Computed values

| Crystal | System | Method | Remark | Ni–O bond-stretching stiffness for each of the 2 O atoms closest to Ni [eV/Å²] | Ni–Mg bond-stretching stiffness for each of the 2 Mg atoms closest to Ni [eV/Å²] |
|---|---|---|---|---|---|
| rock-salt magnesium oxide | Ni at an interstitial site, neutral charge state | r2SCAN meta-GGA | rough, as an atom is too loosely held to be harmonic | 17.0 | 13.8 |